{"formula": "ordered CdS0.6Se0.4", "sg": "I-4m2", "case": "(100) surface plane, 4.2 Å thick", "xc": "PBEsol", "ionization energy [eV]": 5.75}
{"formula": "sodium scandium zinc nitride NaScZn4N4", "sg": "P2/m", "case": "(100) surface plane, 5.8 Å thick", "xc": "PBE", "ionization energy [eV]": 3.38}
{"formula": "dicesium trisulfide (Cs2S3)", "sg": "Cmc2_1", "case": "(100) surface plane, 11.7 Å thick", "xc": "PBE", "ionization energy [eV]": 4.19}
{"formula": "AuH4CoO4", "sg": "P-1", "case": "ultrathin sheet, 2-layer-thick film", "xc": "rVV10", "ionization energy [eV]": 3.62}
{"formula": "tin disulfide (SnS2)", "case": "neutral antisite Sn on the S sublattice in a sheet, cell size N_atoms = 36", "xc": "PBE", "remark": "doubtful", "ionization energy [eV]": 5.58}
{"formula": "Al3PAs2", "sg": "P3m1", "case": "(11-20) surface plane, 6.0 Å thick", "xc": "PBE0@PBE", "ionization energy [eV]": 6.24}
{"formula": "BiSbSeTe2", "case": "sheet", "xc": "SCAN", "ionization energy [eV]": 5.28}
{"formula": "alpha-cadmium sulphate", "case": "(100) surface plane, 13.2 Å thick", "xc": "PBE", "ionization energy [eV]": 7.62}
{"formula": "lead tin oxide PbSnO2", "sg": "P4/nmm", "case": "ultrathin sheet, 2-layer-thick film", "xc": "revPBE+D3(BJ)", "ionization energy [eV]": 5.03}
{"formula": "GeSi5", "sg": "P3m1", "case": "(11-20) surface plane, H-capped slab of thickness 3.9 Å", "xc": "PBEsol", "ionization energy [eV]": 5.04}
{"formula": "MgHgSeTe", "sg": "R3m", "case": "(11-20) surface plane, 4.4 Å thick", "xc": "PBE", "ionization energy [eV]": 5.57}
{"formula": "calcium zinc oxide CaZnO2", "sg": "R-3m", "case": "(11-20) surface plane, 4.8 Å thick", "xc": "BLYP+D3", "ionization energy [eV]": 3.16}